First-principles data

## the gas-phase abstraction Ru(PhEt)(chd) + OH → Ru(cyclo[C(CH2CH2)CHCHCHCHCH])(chd) + H2O, PhEt: ethylbenzene, chd: 1,3-cyclohexadiene
ωB97M-V//ωB97X-D3(BJ) results
remark: this method missed its lab check on activation energies
doublet TS enthalpy relative to isolated reactants (T = 298 K): -8.6 kJ/mol

## diamond cubic Si (Fd-3m), Er on Si's site, charge +1, Er relaxed off the site, no free-carrier scattering
r2SCAN + T-matrix and Boltzmann transport results
remark: this method missed its lab check on dopants that give free carriers; rough, as its electronic state depends on the k-points; sensitive to a small gap between the defect's levels
defect concentration for a 10% reduction in lattice thermal conductivity at room temperature: 1e+18 per cm³
defect concentration for a 50% reduction in lattice thermal conductivity at room temperature: 2.5e+19 per cm³

## hydroxylated α-cristobalite SiO2(101) (single silanols, 4.9 OH/nm²), F atom (bonded to Ta; F-Ta 1.84 Å) of intact adsorbed TaF5, coverage 0.61 per nm²
PBEsol ΔSCF on r2SCAN+rVV10 geometries results
remark: not checked against measurements
F 1s XPS chemical shift with respect to the F atom of gas-phase TaF5 that is bound to Ta and lies 1.84 Å from its non-hydrogen neighbour: -1.19 eV

## porous methylated silica glass (SiCOH) containing two CH3 groups per three Si (modeled by Si27C18O45H54), reaction Si-CH3 + HCl → Si-Cl + CH4 of one molecule with one Si-CH3 bond, at one 1.83 Å bond picked as typical, with the attacked Si bonded to 3 O and 1 C, and the leaving C to 3 H and 1 Si at angles of 110°, 110° and 112° to the bond, at the transition state
r2SCAN+rVV10 results
remark: the glass is a bond-switching model
imag. freq. (rest of host fixed): 376 1/cm
distance between the attacked Si and the leaving C: 2.15 angstrom
Si–Cl distance (attacked atom to the molecule's Cl): 2.58 angstrom
distance between the Cl of the molecule and the transferred H: 1.77 angstrom
distance d(C–H) between the leaving and transferred atoms: 1.24 angstrom